First-principles data

strontium bismuth oxide (Sr2BiO4) (Pbam), (011) facet / r²SCAN+rVV10 / surface energy γ: 0.81 J/m²